Calculations on host Si-O bond close to the interface of an amorphous SiO2 film on amorphous InGaZnO4 (0.4 Å into the amorphous InGaZnO4 from interface 1, total charge 0, reaction: among the atoms of Si-O + a free H atom, a step that breaks In-O, In-O and Zn-O and forms In-O, Zn-O, Zn-O and O-H) with LC-ωPBE (remark: one path at one site in one model; a more direct path may be much lower; not checked against measurements) yield an energy of the transition state relative to the neutral site alone and a free H atom of 0.80 eV.